Calculated properties

formula; system; functional; remark; ¹⁷O NMR quadrupolar coupling parameter C_Q [MHz]
amorphous InGaZnO4 of low density (5.24 g/cm³); "O atom (bonded to 1 In and 2 Ga; 2.53 Å from the defect) at interstitial H (charge -1; as H on metal; nearest metals In at 1.9 Å, In at 2.1 Å, Ga at 3.1 Å, Ga at 3.1 Å and Zn at 3.4 Å)"; HSE06 on r2SCAN geometries; "such values missed their lab check; a learned potential made the glass; usually not the lowest form at this charge"; 6.08